{"compound": "orthorhombic Ge2HfZr", "space_group": "Pmc21, #26", "system": "(010) surface plane, 5.3 Å film", "method": "r²SCAN+D3(BJ)", "surface energy [J/m²]": 2.44}